Calculated properties

orthorhombic AgLi<sub>3</sub>O<sub>2</sub> (space group Ibam) / r2SCAN / energy of formation: -1.47 eV per atom
SrCrO4 (space group P21/m) / r2SCAN+rVV10 / net moment: 0.00 μB per atom
rhombohedral ClH<sub>3</sub>O (space group R3m) / HSE06 / calculated band gap: 6.82 eV
Hg–O in Ga30In6N36 / HSE06 configuration-coordinate curves (equal parabolas), with PBE+U band edges corrected to HSE06 / barrier to hole capture: 8.44e-06 eV
HO–Si(CH2)(O)–O–Si–PH2 dimers at +0.5% strain / PBE / strain and crowding energy: 1.41 eV per dimer / ionisation energy: 4.77 eV
rhombohedral yttrium oxide (Y<sub>2</sub>O<sub>3</sub>) (space group R-3c) / r2SCAN / calculated band gap: 5.06 eV [measured: Y2O3 (Ia-3): band gap 5.6 eV (approximate value)]
LuZrSb (space group P4/nmm), (001) surface / PBE / surface energy: 0.84 J/m²
trigonal AcI<sub>2</sub> (space group P-3m1) / r2SCAN+rVV10 / energy of formation: -1.53 eV per atom
tetragonal sodium tetrathiostannate (Na<sub>4</sub>SnS<sub>4</sub>) (space group P-42<sub>1</sub>c) / r2SCAN+rVV10 / density: 2.70 g/cm³ / energy above competing phases: -26 meV/atom / cohesive energy: 3.41 eV/atom [measured: density 2.637 g/cm³ (tetragonal, calculated from the measured cell, X-ray)]
aluminum homoepitaxy on the (100) surface at a growth temperature of 320 K and a growth rate of 2 ML/s / PBE barriers and bonds in kinetic Monte Carlo / log10 of the islands per cm²: 12.58 / seed left bare at 1 ML: 2.84 %
HF assisted by trifluoroacetic acid at T = 210 °C and P = 7000 Pa / B3LYP-D3(BJ) (remark: the pressure is the additive's, beside 1,000 Pa of HF) / helper's saddle energy on nitride: -0.45 eV
tetragonal AuPt<sub>5</sub>Sn<sub>2</sub> (space group I4mm) / r2SCAN / density: 17.58 g/cm³ / energy above competing phases: 85 meV/atom / cohesive energy: 5.08 eV/atom / states at Fermi level: 0.37 per eV per atom
GaN: GaN with 1 Si added and 2 Ga removed, in charge state −2, structure 03f986 / PBEsol / energy from the start: -0.60 eV
monoclinic Os<sub>2</sub>W (space group C2/m) / r2SCAN / volume: 14.6 Å³ per atom
orthorhombic PRb<sub>3</sub>Se<sub>4</sub> (space group Pnma) / r2SCAN+rVV10 / net moment: 0.00 μB per atom
tetragonal CaRu<sub>2</sub>Si<sub>2</sub> (space group I4/mmm) / r2SCAN+rVV10 / energy of formation: -0.77 eV per atom
rhombohedral CCl<sub>2</sub>Sc<sub>2</sub> (space group R-3m) / optB86b-vdW / density: 3.21 g/cm³ / energy above competing phases: -44 meV/atom
orthorhombic Ba<sub>2</sub>LaRh<sub>3</sub>Si<sub>3</sub> (space group Pmmn) / r2SCAN+rVV10 / net moment: 0.00 μB per atom
orthorhombic KLiO (space group Cmce) / r2SCAN / energy of formation: -1.37 eV per atom
monoclinic C<sub>2</sub>ClLa<sub>2</sub> (space group C2/c) / r2SCAN+rVV10 / volume: 20.7 Å³ per atom
CaPt (space group Pm-3m) / PBE / density: 9.16 g/cm³ / energy above competing phases: 40 meV/atom / cohesive energy: 4.57 eV/atom / states at Fermi level: 0.29 per eV per atom
Hf2N2ICl (space group Pmmn) / r2SCAN+D4 / density: 6.96 g/cm³
Au Σ5(310) with Zr / PBE / boundary energy: 0.147 J/m² / work of separation: 1.56 J/m² / segregation energy of the least bound solute: -0.444 eV / boundary expansion: 1.17 Å
tetragonal yttrium oxysulfate (Y<sub>2</sub>O<sub>2</sub>(SO<sub>4</sub>)) (space group I-42m) / r2SCAN / net moment: 0.00 μB per atom